Hf2O8Pb2Zr (C2/m); TASK (remark: doubtful); mean electron effective mass 1.60 electron masses
Cr2GeMnS6 (R3), R3 site ordering, fraction of unlike pairs = 25%; DFT-r2SCAN; net magnetic moment 1.05 μB per atom
As7Ga6In (R3m); MACE-MPA-0 (machine-learned potential); lowest optical phonon at the zone centre (negative if imaginary) 28.63 cm⁻¹
CuAlSSe (I212121), +2% biaxial strain in the (010) plane; DFT-r2SCAN; computed smallest direct gap 1.806 eV
IrPd3 (Pm-3m); SevenNet-l3i5 (machine-learned potential); volume 15.2 Å³ per atom
quaternary Heusler CrFeCoGe (F-43m), +1.6% biaxial strain in the (001) plane, other dimensions held; DFT (LDA); density of states within about 0.2 eV of the Fermi level 0.806 states/eV per atom; mean Fermi velocity 1.313 10⁵ m/s; spin polarisation near the Fermi level 97.53 %; largest spin moment on one atom 1.618 μB; magnetocrystalline anisotropy (positive for an easy axis) -0.011 meV/atom; magnetocrystalline anisotropy per volume (positive for an easy axis) -0.152 MJ/m³
CrMoP2 (P-6m2), P-6m2 site ordering, fraction of unlike pairs = 6%; HSEsol (remark: doubtful: it includes the strain energy of another functional's geometry); energy relative to the P-6m2 order with 12% unlike pairs 3.338 meV/atom
In4Ni2Pt (R-3m), uniaxially strained by +1.5% along [0001]; DFT-r2SCAN; volume 19.3 Å³ per atom
ordered In0.5Ga0.5As (R-3m), +1.5% (11-20) biaxial strain, out-of-plane dimension fixed; DFT-HSE06; density of states within about 0.2 eV of the Fermi level 0.474 states/eV per atom; mean Fermi velocity 8.394 10⁵ m/s
CuNb8Ni3 (C2/m); DFT-r2SCAN; volume 15.5 Å³ per atom
CsCu2P (I4_1/amd); MACE-MPA-0 (machine-learned potential); volume 30.8 Å³ per atom
ErPtO2 (R-3m), on the lattice of ErNiO2; PBEsol+SOC; largest spin moment on one atom 2.637 μB; largest orbital moment on one atom, in size 2.891 μB